DFT results

formula  method  valence band offset ΔEv (positive if lower in the substrate) [eV]  conduction band offset ΔEc (positive if lower in the substrate) [eV]
hexagonal Sc2O2S(0001) with a cubic InAs(100) overlayer, lattice match 2  r2SCAN+rVV10 with HSE06 band edges  1.79  -1.16